DFT results

Hf1 Sb1 Ti2 [#63] was studied in DFT (PBEsol), where its density of states within about 0.2 eV of the Fermi level equals 0.746 states/eV per atom. Within r2SCAN+SOC, the fcc palladium(3 1 1) surface (thickness t = 8.2 Å) is found to have a density of states within about 0.2 eV of the Fermi level of 1.963 states/eV per atom. Within r2SCAN meta-GGA, the Co1 Si2 Y2(0 1 0) surface [#12] (thickness t = 8.2 Å) is found to have a density of states within about 0.2 eV of the Fermi level of 0.539 states/eV per atom, a spin polarisation near the Fermi level of 15.32 % and a largest spin moment on one atom of 1.416 μB. Within DFT (PBEsol), La1 Rh2 Si2 [#139] is found to have a density of states within about 0.2 eV of the Fermi level of 0.536 states/eV per atom. Within r2SCAN meta-GGA, Al1 Mn2 Mo1 [#123] (remark: doubtful) is found to have a density of states within about 0.2 eV of the Fermi level of 0.594 states/eV per atom, a mean Fermi velocity of 3.317 10⁵ m/s, a spin polarisation near the Fermi level of 40.35 %, a shear modulus (Hill average) of 59.18 GPa, a Young's modulus (Hill average) of 152.4 GPa and an elastic constant C11 of 156.7 GPa. the Hf3 O1(11-20) surface [#182] (thickness t = 8.3 Å) was studied in HISS, where its density of states within about 0.2 eV of the Fermi level equals 0.627 states/eV per atom. A (001) thin film of Al12 Cr1 (about 8 Å thick, with silicon in place of the outermost aluminum) was studied in HSEsol, where its density of states within about 0.2 eV of the Fermi level equals 0.423 states/eV per atom. Within r2SCAN meta-GGA, Al5 In1 [#123] is found to have a density of states within about 0.2 eV of the Fermi level of 0.405 states/eV per atom. Within r2SCAN+SOC, the C4 Ti3 W1(1 0 0) surface [#139] (thickness t = 8.6 Å) is found to have a density of states within about 0.2 eV of the Fermi level of 0.232 states/eV per atom. Within DFT (PBEsol), the Mo2 Nb1 W1(1 0 0) surface [#71] (thickness t = 7.9 Å) is found to have a density of states within about 0.2 eV of the Fermi level of 1.125 states/eV per atom. The (100) surface of LaVNiP2 [I-4m2] (7.6 Å film) was studied in DFT (PBEsol), where its density of states within about 0.2 eV of the Fermi level equals 0.612 states/eV per atom, its spin polarisation near the Fermi level equals 11.17 % and its largest spin moment on one atom equals 1.697 μB. manganese aluminum [#221] was studied in DFT (PBEsol), where its density of states within about 0.2 eV of the Fermi level equals 1.044 states/eV per atom, its mean Fermi velocity equals 2.647 10⁵ m/s, its spin polarisation near the Fermi level equals -83.71 % and its largest spin moment on one atom equals 1.832 μB. Experimentally, MnAl (τ, P4/mmm) has an ordered moment of 1.94 μB (for Mn). Within mBEEF, the In3 Ti2(1 1 0) surface [#83] (thickness t = 9.5 Å) is found to have a density of states within about 0.2 eV of the Fermi level of 0.925 states/eV per atom. the dinickel boride(0 0 1) surface [#62] (thickness t = 9.3 Å) was studied in MS1, where its density of states within about 0.2 eV of the Fermi level equals 0.562 states/eV per atom. Within HISS, Ge1 Mn2 [#194] is found to have a density of states within about 0.2 eV of the Fermi level of 0.333 states/eV per atom, a spin polarisation near the Fermi level of -42.79 % and a largest spin moment on one atom of 3.633 μB. A freestanding sheet of Sb1 Se1 [#12] (2L) was studied in r2SCAN+D3(BJ), where its density of states within about 0.2 eV of the Fermi level equals 0.036 states/eV per atom.